## Ni3Fe3Cu2 (space group No. 65)
r2SCAN results
density of states N(E) averaged over approximately EF ± 0.4 eV: 0.666 states/eV per atom
spin polarisation of the electronic states near the Fermi level: -59.54 %
Hill shear modulus: 78.00 GPa
Young's modulus (Voigt–Reuss–Hill average): 205.4 GPa
highest Gamma-point phonon wavenumber of the calculated cell: 289.1 cm^-1
largest local magnetic moment (spin contribution): 3.095 μB